We ran PBE on In2Ga4ScAlO12 [P1, no. 1] (remark: doubtful: it includes the strain energy of another functional's geometry) and found that its formation energy is -2.04 eV/atom. When Ir2PdNiSiGe3 [Pm, no. 6] is calculated with LDA, the formation energy is -0.44 eV/atom. When KTl2Bi3S6 [C2/m] is calculated with LDA, the formation energy is -0.71 eV/atom. When Sr2Bi [I4/mmm, no. 139] is calculated with PBE+D3 (remark: doubtful: it includes the strain energy of another functional's geometry), the formation energy is -0.78 eV/atom. We ran PBE on Li18Si5Ge3 [P3m1, no. 156] and found that its formation energy is -0.28 eV/atom. We ran PBE+D3(BJ) on TaW2ZrSe6S2 [Pm, no. 6] and found that its formation energy is -0.80 eV/atom. When wurtzite CdTe [P63mc] is calculated with PET-OMat-S+D3(BJ) (machine-learned potential), the formation energy is -0.35 eV/atom. In experiments on CdTe (F-43m), the formation enthalpy is -0.52 eV/atom (300 K). When TiSi2-type TiGe2 is calculated with PBEsol, the formation energy is -0.53 eV/atom.